According to PBEsol, cubic PdCo<sub>3</sub>Fe<sub>4</sub> in Im-3m, No. 229 has a min. optical phonon freq. at Γ (imag. as negative) of -75.19 cm⁻¹. According to r2SCAN, CdP2 in I4122 (on the lattice of CdAs2) has an average nearest-neighbor distance of 2.403 Å and an average P-site bond length (4 nearest neighbors) of 2.493 Å.